{"compound": "tetragonal SrCuBr4", "space_group": "I4/mcm, No. 140", "method": "hybrid DFT (HSE06)", "maximum spin magnetic moment on a single atom [Bohr magnetons]": 0.551}
{"compound": "VSe", "space_group": "P63/mmc", "system": "+1.6% uniaxial strain along [1-100]", "method": "hybrid DFT (HSE06)", "remark": "not the ground state", "maximum spin magnetic moment on a single atom [Bohr magnetons]": 2.735}
{"compound": "YTiF6", "space_group": "Fm-3m", "method": "hybrid DFT (HSE06)", "maximum spin magnetic moment on a single atom [Bohr magnetons]": 0.909}
{"compound": "Sr2RuSnO6", "space_group": "P4/mmm", "method": "hybrid DFT (HSE06)", "remark": "doubtful: the run may have ended in a false, metastable or unconverged electronic or spin state", "maximum spin magnetic moment on a single atom [Bohr magnetons]": 0.067}
{"compound": "CsOsBr6", "space_group": "R-3m", "method": "N12-SX", "maximum spin magnetic moment on a single atom [Bohr magnetons]": 2.203}
{"compound": "BaV3O8", "space_group": "P21/m", "method": "hybrid DFT (HSE06)", "maximum spin magnetic moment on a single atom [Bohr magnetons]": 0.983}
{"compound": "orthorhombic La2Mn2O5", "space_group": "Pbam, No. 55", "system": "[001], [010] shear strain component = +3%", "method": "hybrid DFT (HSE06)", "maximum spin magnetic moment on a single atom [Bohr magnetons]": 3.988}
{"compound": "monoclinic TaCoS2", "space_group": "P21/c, No. 14", "system": "at p = 6 GPa", "method": "HSE06+D3(BJ)", "maximum spin magnetic moment on a single atom [Bohr magnetons]": 1.295}
{"compound": "CuGeF4", "space_group": "C2/c", "system": "at 3 GPa", "method": "r2SCAN0", "maximum spin magnetic moment on a single atom [Bohr magnetons]": 0.852}
{"compound": "trigonal NiRe2O8", "space_group": "P-3, No. 147", "system": "up-up-down spin configuration", "method": "r2SCAN+rVV10", "maximum spin magnetic moment on a single atom [Bohr magnetons]": 1.694, "energy relative to the FM-initialized state [meV per Ni atom]": 0.001}
{"compound": "CdLa2MnO6", "space_group": "R3", "system": "R3 order with 57% unlike pairs", "method": "HISS", "maximum spin magnetic moment on a single atom [Bohr magnetons]": 2.814}
{"compound": "EuCuSF", "space_group": "P4/nmm", "system": "+1% uniaxial strain along [001]", "method": "DFT (LDA)", "maximum spin magnetic moment on a single atom [Bohr magnetons]": 6.739}
{"compound": "trigonal RbFeO6I", "space_group": "P312, No. 149", "method": "AM05+U", "maximum spin magnetic moment on a single atom [Bohr magnetons]": 3.856}
{"compound": "tetragonal Li2MnCl4", "space_group": "I-42m, No. 121", "system": "(001) in-plane biaxial strain of +2.4%", "method": "hybrid DFT (HSE06)", "maximum spin magnetic moment on a single atom [Bohr magnetons]": 4.290}
{"compound": "rhombohedral SrFeBi2O6", "space_group": "R3, No. 146", "system": "up-up-down spin configuration", "method": "MS-B86bl", "maximum spin magnetic moment on a single atom [Bohr magnetons]": 3.987, "ΔE vs. the FM-start solution [meV per Fe atom]": 6.170}
{"compound": "orthorhombic MgVO3", "space_group": "Cmcm, No. 63", "system": "biaxially strained by -3% in the (010) plane, cell otherwise fixed", "method": "DSH", "maximum spin magnetic moment on a single atom [Bohr magnetons]": 1.060, "median photon energy hν for optical transitions [eV]": 13.76}